First-principles data

DFT (r2SCAN) run on hafnium silicate (HfSiO4) (I4_1/amd, tetragonal), Y_{Hf}–P_{Si}, C1 geometry, q = -2 finished: average P–O bond length over 3 bonds to the defect P = 1.571 Å, total spin magnetic moment = 0 μB